Calculated properties

Compound	Space group	System	Theory	Remark	κel (DMFT, PM phase, T = 600 K) [W/(m K)]
tetragonal MnMoNb4	#123	double counting: fixed, bands: r2scan, kelvin: 600	r2SCAN+DMFT at 600 K with a fixed double counting	with mostly assumed scattering	79.7
orthorhombic CoYGe	#62	-	r2SCAN+DMFT at 600 K with a fixed double counting	with mostly assumed scattering	11.2
rhombohedral PtNiO2	#166	-	r2SCAN+DMFT at 600 K	with mostly assumed scattering	66.7
MAB phase AlMn2B2	-	-	r2SCAN+DMFT at 600 K with a fixed double counting	with mostly assumed scattering	8.8
tetragonal Al4FeMn	#123	j: 0.3, double counting: fixed, bands: r2scan, kelvin: 600	r2SCAN+DMFT at 600 K with J = 0.3 eV and a fixed double counting	with mostly assumed scattering	6.0
orthorhombic Ga6Co5	#71	-	r2SCAN+DMFT at 600 K with a fixed double counting	with mostly assumed scattering	26.2
orthorhombic Co5Fe3	#65	u: 0.5, j: 0.1, double counting: fixed, bands: r2scan, kelvin: 600	r2SCAN+DMFT at 600 K with U = 0.5 eV, J = 0.1 eV and a fixed double counting	with mostly assumed scattering	76.2
Fe2CrAl	Fm-3m	-	r2SCAN+DMFT at 600 K with a fixed double counting	-	8.9